Calculated properties

r²SCAN predicts that calcium-doped InP (F-43m) with a dopant concentration of 3.1×10²⁰ atoms/cm³ (1.56% of the indium replaced) (periodic array of neutral dopants, at the undoped r2SCAN+rVV10 lattice, no spin-orbit coupling) (remark: not checked against measurements) has a hole–dopant scattering potential (rms matrix element × cell volume) for states 0.46 Å⁻¹ apart and 0.16 eV from the band edge of 30 eV Å³.